Calculated properties

With harmonic phonons in HSE06 (as a correction to r2SCAN's), we obtain for Al$_2$Ge$_2$O$_7$ in C2/c, no. 15 a root-mean-square displacement of O along one axis at 298 K by HSE06 of 0.086 Å and a mean frequency of O's phonons by HSE06 of 515 cm⁻¹.

Calculations on Ca4Ta2O9 in P-3c1 with harmonic phonons in HSE06 (as a correction to r2SCAN's) yield a root-mean-square displacement of O along one axis at 298 K by HSE06 of 0.083 Å and a mean frequency of O's phonons by HSE06 of 434 cm⁻¹.